Computed values

GFN1-xTB (tight binding) run on SnGe5Si2 (I-4) finished: incompressibility = 74 GPa
MACE-MPA-0 (machine-learned potential) run on Mg4In3 (Immm) finished: incompressibility = 37 GPa
DFT (PBEsol) run on RuIr3Co2 (P-1) (remark: not the ground state) finished: incompressibility = 305 GPa
DFT (PBEsol) run on Rh4PdGa5 (P4/mmm) finished: incompressibility = 199 GPa
PET-MAD-S 1.6 (machine-learned potential) run on Ra2LuMoO6 (Fm-3m) finished: incompressibility = 120 GPa
DFT (PBEsol) run on Cu2O3 (Fdd2) finished: incompressibility = 110 GPa
DFT (PBEsol) run on Si5C3 (I-42m) finished: incompressibility = 170 GPa
PET-MAD-S 1.6 (machine-learned potential) run on AuCuSeS3 (P21/m) finished: incompressibility = 40 GPa
PET-OMat-S (machine-learned potential) run on Ba2Au5Sb2As (P-4m2) finished: incompressibility = 57 GPa
DFT (PBEsol) run on CdHg2STe2 (Cmc21) finished: incompressibility = 47 GPa
DFT (PBEsol) run on BeHg3S4 (P-43m) finished: incompressibility = 68 GPa
DFT (PBEsol) run on Zr3Co2Ga4 (C2/m) finished: incompressibility = 138 GPa
SevenNet-l3i5 (machine-learned potential) run on BaMg2P2O8 (R-3) finished: incompressibility = 70 GPa
PET-OMat-S (machine-learned potential) run on YCuP (P-6m2) finished: incompressibility = 104 GPa
PET-MAD-S 1.6 (machine-learned potential) run on Si8CGe7 (Pm) finished: incompressibility = 86 GPa
DFT (r2SCAN) run on CsKH2Br4 (I422) finished: incompressibility = 12 GPa
DFT (PBEsol) run on Ti3IrCo2 (P4/mmm) finished: incompressibility = 199 GPa
PET-OMat-S (machine-learned potential) run on VMoNi12InGa (I4mm) finished: incompressibility = 188 GPa
DFT (PBEsol) run on V4InAlC2 (P-6m2) finished: incompressibility = 177 GPa
DFT (PBEsol) run on LaIrAl (P-62m) finished: incompressibility = 112 GPa
DFT (PBEsol) run on Cd4ZnS5 (R3m) finished: incompressibility = 63 GPa
SevenNet-0 (machine-learned potential) run on MnCoPt2Ni2 (P2/m) finished: incompressibility = 144 GPa
PET-OMAD-S (machine-learned potential) run on Pd4AgAu2 (C2/c) finished: incompressibility = 169 GPa
EAM (force field) run on Ti3Mo2Co (P4/mmm) finished: incompressibility = 154 GPa